Calculated properties

Lu2Si2O7 (P2_1/c) / PBEsol / electron effective mass 0.44 m_e
HgHI (P1) / rVV10 / electron effective mass 0.41 m_e
Ca2LaNbO6 (I4/m) / BEEF-vdW / electron effective mass 1.06 m_e
Cd2Zn4S2TeSe3 (C2) / MGGAC / electron effective mass 0.18 m_e
Pb8S3Se4Te (R3m) / PBEsol (remark: doubtful: the gap is so narrow that the bands may be inverted) / electron effective mass 0.11 m_e
Mg4BiSbAs2O12 (Amm2) / LDA / electron effective mass 0.78 m_e
NaGaSeTe (I2_12_12_1) / PBEsol / electron effective mass 0.19 m_e
Cu2InAlTe2Se2 (P1) / LDA / electron effective mass 0.05 m_e